DFT results

crystal; space group; system; method; remark; result; experiment
cubic perovskite BaZrO₃; -; Cr at the Zr position, 25% Cr; r2SCAN+rVV10; -; "net magnetic moment of the simulation cell (spin only) 2 μB; largest on-site spin moment 1.928 μB"; -
Sc₄SbTe₃; I4/mmm, No. 139; neutral vacant Te site (site 1 of 2), 32-atom cell, from the pure elements; DFT (r2SCAN); doubtful: it includes the strain energy of another functional's geometry; formation energy 3.6 eV; -
CoAg₂Cu; P3m1, No. 156; -; MACE-MPA-0 (machine-learned potential); -; bulk elastic modulus 112 GPa; -
Rh₅Co₇; P3m1, No. 156; Ir at the Co position (site 1 of 7), 14.3% Ir; hybrid DFT (HSE06); -; "DOS within ~0.4 eV of EF 0.527 states/eV per atom; spin polarization ratio near the Fermi energy -25.09 %; net magnetic moment of the simulation cell (spin only) 16.23 μB; largest on-site spin moment 2.348 μB"; -
Ag4Zn4In3Ga; P3m1; -; PET-MAD-S 1.6 (machine-learned potential); -; E_form 0.0 eV per atom; -
FrK₂Ag₃Bi₂; R3̄m, No. 166; -; DFT (PBEsol); doubtful; hole conductivity effective mass (directional harmonic mean) 0.415 m_0; -
IrNi; I4₁/amd, No. 141; (100) surface plane, 7.3 Å film; DFT (r2SCAN); -; "average distance from each atom to its closest neighbor 2.515 Å; slab thickness d between the centres of the outermost atoms 5.399 Å; shortest interatomic distance 2.501 Å"; -
As2O3; C2; -; rev-vdW-DF2; -; "unit-cell edge length a 8.488 Å; unit-cell parameter b 4.512 Å; unit-cell edge length c 5.250 Å; mass density 3.845 g/cm3; average distance from each atom to its closest neighbor 1.807 Å; angle between the a and c axes of the conventional cell 121.8 °"; As2O3 (arsenolite, Fd-3m): density = 3.86 g/cm³ (298 K)
La₂Zn₆Ge₃; P6̄2m, No. 189; (101̄0) surface plane, 6.6 Å film; r2SCAN+SOC; doubtful; DOS within ~0.2 eV of EF 0.392 states/eV per atom; -
AcOBr; P4/nmm, No. 129; (100) surface plane, 10.7 Å film; DFT (PBEsol); -; specific surface energy 0.7 J m-2; -
Hf2NbS3Te3; P3m1; neutral Hf interstitial, 36-atom cell; DFT-LDA; -; DOS within ~0.4 eV of EF 0.347 states/eV per atom; -
Y₅CuTe₄; I4/m, No. 87; (110) surface plane, 13.4 Å film; PET-OMat-S (machine-learned potential); -; specific surface energy 0.5 J m-2; -
Ir4CoAl5; P4/mmm; -; DFT (PBEsol); -; volume 13 Å^3/atom; -
PrCoGe; P4/nmm, No. 129; -; PBEsol+DMFT; -; "largest local d moment surviving at long times in the paramagnet 0.347 μB; maximum short-time (τ = 0) d-shell moment 1.450 μB"; -
Sr₈BiSb₅; I4̄, No. 82; neutral Sb-on-Sr antisite defect (site 1 of 2), 28-atom cell, from the pure elements; hybrid DFT (HSE06); doubtful: it includes the strain energy of another functional's geometry; formation energy 1.7 eV; -
EuLaI₄; C2/c, No. 15; Sr at the Eu position, 1 in 4; DFT (r2SCAN); doubtful; DOS within ~0.4 eV of EF 0.350 states/eV per atom; -